Calculated properties

CH₃C(O)OOH + SiH(GeH₃)(SiH₃)₂ → CH₃COOH + SiH(SiH₃)₂(OGeH₃) (in water), purely implicit solvation in pure water, undissociated molecules at 1 M by ωB97M-V/C-PCM//B3LYP-D4 (remark: checked against only a few measurements) => free-energy change ΔG from reactants to products at 25 °C -401.6 kJ/mol
aqueous conversion of H₃PO₄ and Si(OSiH₃)₃(NHSiH₃) into SiH₃(NH₂) and Si(OSiH₃)₃(OP(O)(OH)₂), purely implicit solvation in pure water, undissociated molecules at 1 M by ωB97M-V/C-PCM//B3LYP-D4 (remark: checked against only a few measurements) => free-energy change ΔG from reactants to products at 25 °C -27.9 kJ/mol
H₂O + InCl₂(SbH₂)(H₂O) → InCl₂(OH)(H₂O) + SbH₃ (in water), purely implicit solvation in pure water, undissociated molecules at 1 M by PBE0-D3(BJ)/SMD//B3LYP-D4 (remark: checked against only a few measurements) => free-energy change ΔG from reactants to products at 25 °C 79.1 kJ/mol
CH₃C(O)OOH + Si(OH)₃(CH₃) → CH₃COOH + Si(OH)₃(OCH₃) (in water), purely implicit solvation in pure water, undissociated molecules at 1 M by LC-ωPBE-D3(BJ)/SMD//B3LYP-D4 (remark: checked against only a few measurements) => free-energy change ΔG from reactants to products at 25 °C -329.8 kJ/mol
the aqueous reaction SiF2(NH2)(N(SiH3)2) + H3PO4 → SiF2(NH2)(OP(O)(OH)2) + SiH3(NHSiH3), undissociated molecules at 1 mol/L in pure water, no explicit solvent by ωB97M-V/C-PCM//B3LYP-D4 (remark: checked against only a few measurements) => free-energy change ΔG from reactants to products at 25 °C -30.3 kJ/mol
the aqueous reaction HF + B(OH)2(OB(OH)2) → BF(OH)2 + B(OH)3, undissociated molecules at 1 mol/L in pure water, no explicit solvent by ωB97M-V/SMD//B3LYP-D4 (remark: ωB97M-V favors borates' fluorination far too much, to judge by measurements; the continuum hydrates HF too weakly) => free-energy change ΔG from reactants to products at 25 °C -32.9 kJ/mol, electronic reaction energy ΔE -25.6 kJ/mol
SiH₂F(SiH₃) + H₂O → HF + SiH₂(OH)(SiH₃) (in water), purely implicit solvation in pure water, undissociated molecules at 1 M by r²SCAN-D4/SMD//B3LYP-D4 (remark: checked against only a few measurements; the continuum hydrates HF too weakly) => free-energy change ΔG from reactants to products at 25 °C 33.4 kJ/mol
CH₃C(O)OOH + GeHF₂(SiH₃) → CH₃COOH + GeF₂(OH)(SiH₃) (in water), purely implicit solvation in pure water, undissociated molecules at 1 M by LC-ωPBE-D3(BJ)/SMD//B3LYP-D4 (remark: checked against only a few measurements) => free-energy change ΔG from reactants to products at 25 °C -386.3 kJ/mol
HF + GeCl₂(OH)(OGeH₃) → GeH₃(OH) + GeFCl₂(OH) (in water), purely implicit solvation in pure water, undissociated molecules at 1 M by r²SCAN-D4/SMD//B3LYP-D4 (remark: checked against only a few measurements; the continuum hydrates HF too weakly) => free-energy change ΔG from reactants to products at 25 °C -13.7 kJ/mol
reaction of Si(OH)₃(N(SiH₃)₂) with H₂O in water to yield Si(OH)₄ and SiH₃(NHSiH₃), purely implicit solvation in pure water, undissociated molecules at 1 M by r²SCAN-D4/SMD//B3LYP-D4 (remark: checked against only a few measurements) => free-energy change ΔG from reactants to products at 25 °C -43.1 kJ/mol
the aqueous reaction HF + Si(OH)(OSiH3)2(NHSiH3) → SiH3(NH2) + SiF(OH)(OSiH3)2, undissociated molecules at 1 mol/L in pure water, no explicit solvent by DLPNO-CCSD(T)/CBS//B3LYP-D4 plus ωB97M-V/SMD solvation (remark: checked against only a few measurements; the continuum hydrates HF too weakly) => free-energy change ΔG from reactants to products at 25 °C -67.8 kJ/mol
the aqueous reaction CH3COOH + Si(NH2)3(N(SiH3)2) → Si(NH2)3(OC(O)(CH3)) + SiH3(NHSiH3), undissociated molecules at 1 mol/L in pure water, no explicit solvent by PBE0-D3(BJ)/SMD//B3LYP-D4 (remark: checked against only a few measurements) => free-energy change ΔG from reactants to products at 25 °C -22.2 kJ/mol
reaction in water with reactants CH₃COOH and Si(NH₂)₄ and products Si(NH₂)₃(OC(O)(CH₃)) and NH₃, purely implicit solvation in pure water, undissociated molecules at 1 M by DLPNO-CCSD(T)/CBS//B3LYP-D4 plus ωB97M-V/SMD solvation (remark: checked against only a few measurements) => free-energy change ΔG from reactants to products at 25 °C -36.7 kJ/mol
Cl₂ + Ga(OH)₂(AsH₂)(H₂O) → AsH₂Cl + GaCl(OH)₂(H₂O) (in water), purely implicit solvation in pure water, undissociated molecules at 1 M by ωB97M-V/C-PCM//B3LYP-D4 (remark: checked against only a few measurements) => free-energy change ΔG from reactants to products at 25 °C -268.5 kJ/mol
aqueous reaction H3PO4 + Si(OH)3(OSiF(OH)2) → SiF(OH)2(OP(O)(OH)2) + Si(OH)4, purely implicit solvation in pure water, undissociated molecules at 1 M by DLPNO-CCSD(T)/CBS//B3LYP-D4 plus ωB97M-V/SMD solvation (remark: checked against only a few measurements) => free-energy change ΔG from reactants to products at 25 °C 15.6 kJ/mol
H₂O₂ + GeH₂(OH)(GeH₃) → H₂O + GeH₂(OH)(OGeH₃) (in water), purely implicit solvation in pure water, undissociated molecules at 1 M by r²SCAN-D4/SMD//B3LYP-D4 (remark: checked against only a few measurements) => free-energy change ΔG from reactants to products at 25 °C -364.3 kJ/mol